Relaxed structures from a DFT study of AlI3 adsorbed on Al-terminated θ-CuAl2(001) precovered with 1.1 iPr-amd per nm²

They can include metastable forms and reference structures, such as a clean host or a free molecule. Learned potentials proposed many of the starting structures, and made any amorphous part.

A slab (Al80C16Cu30H34N4), relaxed in rev-vdW-DF2 with the first 60 atoms held:
164
Lattice="13.5152 0 0 0 13.5152 0 0 0 27.5" pbc="T T F"
Al 2.275 0.068 6
Al 5.474 0.428 6
Al 13.447 2.275 6
Al 3.131 2.635 6
Al 7.681 2.771 6
Al 10.88 3.131 6
Al 5.338 4.978 6
Al 8.537 5.338 6
Al 13.087 5.474 6
Al 2.771 5.834 6
Al 10.744 7.681 6
Al 0.428 8.041 6
Al 4.978 8.177 6
Al 8.177 8.537 6
Al 2.635 10.384 6
Al 5.834 10.744 6
Al 10.384 10.88 6
Al 0.068 11.24 6
Al 8.041 13.087 6
Al 11.24 13.447 6
Cu 0 0 7.218
Cu 9.461 1.352 7.218
Cu 5.406 2.703 7.218
Cu 1.352 4.055 7.218
Cu 10.812 5.406 7.218
Cu 6.758 6.758 7.218
Cu 2.703 8.109 7.218
Cu 12.164 9.461 7.218
Cu 8.109 10.812 7.218
Cu 4.055 12.164 7.218
Al 3.987 0.924 8.435
Al 7.186 1.284 8.435
Al 11.736 1.419 8.435
Al 1.419 1.779 8.435
Al 9.393 3.627 8.435
Al 12.591 3.987 8.435
Al 3.627 4.122 8.435
Al 6.826 4.482 8.435
Al 1.284 6.33 8.435
Al 4.482 6.69 8.435
Al 9.033 6.826 8.435
Al 12.232 7.186 8.435
Al 6.69 9.033 8.435
Al 9.889 9.393 8.435
Al 0.924 9.529 8.435
Al 4.122 9.889 8.435
Al 12.096 11.736 8.435
Al 1.779 12.096 8.435
Al 6.33 12.232 8.435
Al 9.529 12.591 8.435
Cu 0 0 9.653
Cu 9.461 1.352 9.653
Cu 5.406 2.703 9.653
Cu 1.352 4.055 9.653
Cu 10.812 5.406 9.653
Cu 6.758 6.758 9.653
Cu 2.703 8.109 9.653
Cu 12.164 9.461 9.653
Cu 8.109 10.812 9.653
Cu 4.055 12.164 9.653
Al 2.254 0.077 10.829
Al 5.453 0.426 10.817
Al 13.428 2.278 10.817
Al 3.106 2.602 10.77
Al 7.667 2.809 10.791
Al 10.863 3.133 10.825
Al 5.338 4.994 10.85
Al 8.512 5.332 10.779
Al 13.108 5.526 10.785
Al 2.81 5.833 10.779
Al 10.747 7.69 10.824
Al 8.21 8.522 10.795
Al 2.616 10.404 10.77
Al 5.822 10.709 10.778
Al 10.41 10.899 10.816
Al 0.092 11.256 10.778
Al 8.003 13.095 10.804
Al 11.234 13.441 10.803
Al 0.465 8.071 10.891
Al 4.968 8.147 10.868
Cu 13.513 0.046 12.112
Cu 9.411 1.385 12.132
Cu 5.419 2.747 12.124
Cu 1.322 4.014 12.117
Cu 10.784 5.421 12.117
Cu 6.734 6.757 12.126
Cu 8.143 10.831 12.114
Cu 2.746 8.12 12.2
Cu 12.211 9.465 12.152
Cu 3.973 12.204 12.155
Al 3.838 1.049 12.979
Al 7.114 1.171 13.019
Al 9.105 3.744 13.001
Al 12.515 3.933 12.985
Al 3.609 4.249 12.969
Al 6.705 9.07 13.043
Al 1.065 9.919 13.01
Al 4.224 9.928 13.013
Al 11.69 1.446 13.074
Al 1.324 6.305 13.11
Al 9.006 6.835 13.101
Al 12.331 7.138 13.075
Al 9.896 9.318 13.068
Al 12.115 11.76 13.095
Al 6.292 12.195 13.093
Al 9.614 12.602 13.062
Al 1.275 1.837 13.348
Al 6.581 4.63 13.402
Al 4.557 6.735 13.404
Al 1.784 12.546 13.488
H 6.855 2.785 15.034
H 0.403 3.647 15.031
H 4.223 8.598 15.246
N 1.073 1.741 15.29
N 6.075 4.652 15.296
N 4.939 6.688 15.338
H 2.313 11.053 15.394
N 1.723 13.01 15.4
H 2.641 3.921 15.843
H 4.573 2.442 15.89
C 0.663 3.03 15.914
C 6.534 3.378 15.918
C 1.346 0.638 16.004
C 5.455 5.624 15.981
C 4.515 7.912 16.066
H 6.527 8.716 16.056
H 4.269 12.211 16.099
H 8.555 4.117 16.208
C 2.139 11.813 16.183
H 12.145 2.344 16.283
H 2.447 7.298 16.313
H 0.071 11.243 16.526
C 5.446 2.512 16.559
C 1.816 3.803 16.564
H 5.841 1.492 16.692
C 12.892 3.004 16.75
C 7.815 3.51 16.752
H 12.467 4.02 16.77
H 1.465 4.81 16.839
C 5.683 8.625 16.757
H 8.246 2.509 16.908
C 3.242 7.776 16.908
C 3.505 11.985 16.859
H 5.382 9.642 17.047
C 1.037 11.189 17.052
H 2.892 8.781 17.185
H 1.261 10.125 17.216
H 3.788 11.049 17.364
C 1.178 0.677 17.507
H 5.11 2.87 17.541
H 2.22 3.326 17.47
C 5.253 5.472 17.472
H 3.535 12.787 17.61
H 7.661 3.962 17.742
H 4.256 5.042 17.656
H 6.05 8.117 17.66
H 0.141 0.41 17.761
H 13.042 2.689 17.791
H 3.372 7.207 17.837
H 1.374 1.672 17.907
H 5.995 4.812 17.92
H 5.296 6.43 17.991
H 0.922 11.656 18.038
H 1.836 13.49 18.016
